Simulation summary

LDA predicts that FeCoPd [I4mm] has a DOS within ~0.2 eV of EF of 0.922 states/eV per atom, a mean Fermi speed of 2.786 10⁵ m/s, a spin polarization P close to the Fermi level of -67.57 % and a maximum local spin moment of 2.795 μB.
revPBE predicts that orthorhombic IrNiGe2 [#31] ((001) in-plane biaxial strain of +1%) (remark: doubtful) has a DOS within ~0.2 eV of EF of 0.204 states/eV per atom.
rSCAN gives NbAg [Pm-3m] a DOS within ~0.2 eV of EF of 0.725 states/eV per atom and a mean Fermi speed of 3.574 10⁵ m/s.
PBEsol predicts that Zr2CSn MAX phase [#194] ((0001) in-plane biaxial strain of +0.75%) has a DOS within ~0.2 eV of EF of 0.390 states/eV per atom, an E(ε) − E(0) of 1.333 meV atom⁻¹ and an average in-plane stress (tensile positive) of 1.797 GPa.
PBEsol gives Zr2TiVSi4 [Pmm2] a DOS within ~0.2 eV of EF of 0.519 states/eV per atom.
AM05 gives B2 CoFe a DOS within ~0.2 eV of EF of 0.692 states/eV per atom, a mean Fermi speed of 3.460 10⁵ m/s, a spin polarization P close to the Fermi level of -59.20 % and a maximum local spin moment of 2.715 μB. In experiments on CoFe (Pm-3m), the ordered moment is 2.9 μB (for Fe, ordered alloy, neutron diffraction and magnetometer).
PBEsol gives trigonal Cs2SnSiO4 [#164] (cell parameters taken from Cs2PbSiO4) a DOS within ~0.2 eV of EF of 0.374 states/eV per atom.
r2SCAN gives tetragonal lanthanum dicarbide [#139] (cell parameters taken from YC2) a DOS within ~0.2 eV of EF of 0.253 states/eV per atom and a mean Fermi speed of 8.891 10⁵ m/s.
PBE+D3(BJ) predicts that ZrSnSe2Te2 [P-6m2] (at 3 GPa) has a DOS within ~0.2 eV of EF of 0.431 states/eV per atom.
PBE gives tetragonal AlGaSb2 [#123] a DOS within ~0.2 eV of EF of 0.544 states/eV per atom and a mean Fermi speed of 8.489 10⁵ m/s.
rev-vdW-DF2 predicts that monoclinic VPtTe4 [#10] (P = 2 GPa) has a DOS within ~0.2 eV of EF of 0.574 states/eV per atom, a spin polarization P close to the Fermi level of 43.94 % and a maximum local spin moment of 1.519 μB.
LDA gives rhombohedral TaNbCN [#160] a DOS within ~0.2 eV of EF of 0.295 states/eV per atom and a mean Fermi speed of 7.739 10⁵ m/s.